{"compound": "Si(100)-(2×1), with one F on each dimer atom", "system": "etch step (*Si)SiF3 + *Si-F → *Si + *Si + SiF4(g) (SiF4 leaving, with a neighbour's F; once the site has reacted with 2 F2), 1.18 nm² cell", "method": "r2SCAN+rVV10", "zero-point correction to the activation barrier [eV]": -0.04, "zero-point correction to the reaction energy (to the separated products) [eV]": -0.05}
{"compound": "amorphous indium gallium oxide with an atomic In:Ga ratio of 1:5", "system": "Ga atom (bonded to 4 O; to 5 O without the defect; 3.39 Å from the defect) at an O vacancy (charge +2; the missing O was bonded to 2 In and 2 Ga; nearest metals Ga at 2.0 Å, In at 2.4 Å, In at 3.0 Å, Ga at 3.1 Å and In at 3.3 Å)", "method": "r²SCAN", "remark": "such values missed their lab check; a learned potential made the glass; includes a lasting rearrangement of the glass", "quadrupole coupling C_Q of ⁷¹Ga [MHz]": 22.4, "field-gradient asymmetry η": 0.72}